Simulation summary

LAK on r2SCAN geometries run on amorphous InGaZnO4 of low density (4.75 g/cm³), O atom (bonded to 2 Ga and 1 Zn at 1.80 to 2.12 Å), defect-free, quenched sample 6 (remark: such values missed their lab check; a learned potential made the glass; the sign means little, as η is near 1) finished: ¹⁷O quadrupole coupling constant (C_Q) = 4.95 MHz
DFT-r2SCAN run on SiO2 (P3121), α-quartz structure, in compression along [0001], other stresses relaxed (remark: past the first instability in r2SCAN) finished: separation of the silicon–oxygen neighbours most extended by the load at 24% applied compressive strain = 1.610 Å
optB88-vdW//rev-vdW-DF2 run on Nb(CH₃)₃Cl₂* + Si* → Nb(CH₃)₃Cl* + SiCl* on Si-terminated NbSi₂(101̄2) (remark: this method puts whole depositions too far uphill) finished: reaction energy with each species adsorbed separately = -0.30 eV
harmonic transition-state theory on rev-vdW-DF2 run on HF* + * → F* + H* on Ru(0001), with * a surface site (remark: this method missed its lab check on barriers) finished: log10 of the forward rate constant in s⁻¹ at 200 °C = 9.7, log10 of the forward rate constant in s⁻¹ at 300 °C = 10.1, log10 of the forward rate constant in s⁻¹ at 400 °C = 10.3, 300 °C reverse rate constant per site at unit coverages, log10(k/s⁻¹) = 3.9, log10 of the reactive sticking coefficient at 300 °C = -2.1